DFT results

Formula  Space group  Case  Theory  Result  lab value
GeMgS6Y2  P-6m2, No. 187  at 8 GPa  DFT (LDA)  density of states N(E) averaged over approximately E_F ± 0.2 eV 0.264 states/eV per atom  -
Bi2Rh  P21/c, No. 14  +1.5% biaxial strain in the (001) plane  LAK  calculated band-gap energy 0.00 eV  unstrained Bi2Rh (phase not stated): band gap 0 eV (a metal, no gap)